First-principles data

At the DFT-PBEsol level, a Bi atom occupying a Sn lattice site (Bi_Sn) in zirconium tin oxide (Zr₃SnO₈) in P-43m (1 in 4) (remark: doubtful: the cell isn't fully relaxed) shows a calculated maximum bandgap in the neighbourhood of the Fermi energy of 2.223 eV and a calculated energy gap between occupied and unoccupied states of 0.300 eV.